Computed values

* HNaSe (space group I4mm, no. 107): GLLB-SC calculated smallest direct gap 4.495 eV
* C2N4Si (space group Pn-3m, no. 224), at 4 GPa: TPSSh volume 20.3 Å³/atom